Simulation summary

A neutral silicon-site vacancy (site 5 of 6) in SnSi3C2Ge2 (space group Pm) (vs. pure elements, 32 atoms/cell) was studied in PET-MAD-S 1.6 (machine-learned potential), where its defect formation enthalpy ΔHf equals 2.54 eV.